crystal; symmetry; method; remark; energy of mixing from Sn3Se4 and Pb3Se4 in the R-3m structure [meV/atom]
SnPb₅Se₈; C2/m; r2SCAN+rVV10; doubtful: the cell and its end members may not have kept one structure; 21.87